[GGA-PBEsol] CdBeSSe (space group Pmn21, #31), (001) in-plane biaxial strain of +2.4%: calculated band gap E_g = 1.9 eV
[r²SCAN+rVV10] GeTiO4 (space group Cmmm, #65), at the lattice parameters of GeSiO4: calculated band gap E_g = 2.0 eV
[GGA-PBEsol] VWPt2 (space group C2/m, #12): calculated band gap E_g = 0.0 eV
[DD-r²SCANH] NaMoTl2F6 (space group Fm-3m, #225): calculated band gap E_g = 4.6 eV